{"compound": "am-InGaZnO4", "system": "Zn atom (bonded to 4 O and 1 H; to 4 O without the defect; 1.77 Å from the defect) at interstitial H (charge -1; as H on metal; nearest metals Zn at 1.6 Å, Zn at 1.8 Å, In at 2.7 Å, In at 2.7 Å and Zn at 3.2 Å)", "method": "HSE06 on r2SCAN geometries", "remark": "such values missed their lab check; a learned potential made the glass; usually not the lowest form at this charge; includes a lasting rearrangement of the glass", "⁶⁷Zn C_Q [MHz]": -13.5}